Computed values

[r²SCAN+rVV10] trigonal KLiSnBr₆ (P3̄1c): occupied Br 4p band centre relative to the VBM = -1.12 eV
[r²SCAN+rVV10] monoclinic PuICl₆ (C2/m): occupied Cl 3p band centre relative to the VBM = -2.58 eV
[r²SCAN+rVV10] orthorhombic K₃PaSe₄ (Cmmm): occupied Se 4p band centre relative to the VBM = -1.43 eV
[r²SCAN+rVV10] monoclinic Tl₆SI₂Cl₂ (C2/m): occupied I 5p band centre relative to the VBM = -2.01 eV, number of 3p electrons per chlorine atom in filled states = 5.4, occupied Cl 3p band centre relative to the VBM = -2.83 eV
[r²SCAN+rVV10] Ba2BiSbS5 (Cmc21): occupied Sb 5s band centre relative to the VBM = -8.81 eV, number of 5p electrons per antimony atom in filled states = 2.4, number of 3p electrons per sulfur atom in filled states = 5.0, occupied S 3p band centre relative to the VBM = -3.06 eV
[r²SCAN+rVV10] monoclinic KSn₂Se₄ (Cm): occupied Se 4p band centre relative to the VBM = -1.91 eV
[r²SCAN+rVV10] CuAu-I-type Ga₂SbAs: occupied Sb 5p band centre relative to the VBM = -2.97 eV, number of 4s electrons per arsenic atom in filled states = 1.5, occupied As 4s band centre relative to the VBM = -11.33 eV, number of 4p electrons per arsenic atom in filled states = 3.6, occupied As 4p band centre relative to the VBM = -3.39 eV
[r²SCAN+rVV10] KTl2OsBr8 (P2/m): occupied Os 5d band centre relative to the VBM = -3.73 eV, number of 4p electrons per bromine atom in filled states = 5.3, occupied Br 4p band centre relative to the VBM = -2.62 eV
[r²SCAN+rVV10] Sr2SnTe4 (Ama2): occupied Te 5p band centre relative to the VBM = -1.59 eV
[r²SCAN+rVV10] Fr2PbBr2Cl2 (I4/mmm): occupied Cl 3p band centre relative to the VBM = -2.77 eV
[r²SCAN+rVV10] monoclinic LiAgHfTe₃ (P2₁/m): occupied Te 5p band centre relative to the VBM = -2.73 eV
[r²SCAN+rVV10] triclinic C₂H₄Cl₂Pt (P1̄): occupied Cl 3p band centre relative to the VBM = -2.65 eV